Simulation summary

LDA + Kubo-Greenwood on PBEsol geometries run on structurally amorphous Ta24Ti36N40, melt-quench model, fixed atomic positions (remark: the same calculation in r2SCAN missed its lab check on glasses; a learned potential made the glass) finished: residual resistivity = 206 μΩ cm
LDA + Kubo-Greenwood on PBEsol geometries run on structurally amorphous Ti36Al24C40, melt-quench model, fixed atomic positions (remark: the same calculation in r2SCAN missed its lab check on glasses; some light atoms bonded to each other; not fully relaxed; a learned potential made the glass) finished: residual resistivity = 246 μΩ cm
PBEsol + Kubo-Greenwood run on Rh [Fm-3m, No. 225], randomly distributed W_Rh substitutional defects, 5.8 defects per 100 lattice sites, static lattice, directionally averaged finished: residual resistivity = 13.6 μΩ cm, residual resistivity per defect concentration = 2.4 μΩ cm per % of sites
PBEsol + Kubo-Greenwood run on NiAl [Pm-3m], randomly placed Zn atoms on Al sites, 25.0 per 100 lattice sites, or 50% of the Al sites, atoms at rest, averaged over directions finished: residual resistivity = 5.4 μΩ cm, residual resistivity per defect concentration = 0.22 μΩ cm per % of sites